DFT results

With DFT-r2SCAN, we obtain for Al8Fe4Zr in I4/mmm a bulk modulus of 129 GPa.